Calculated properties

Hf-Pd-Zn compound HfPd$_6$Zn$_5$ in Cmmm, (010) slab, slab thickness = 18.1 Å
functional: PBEsol
surface energy: 1.63 J m⁻²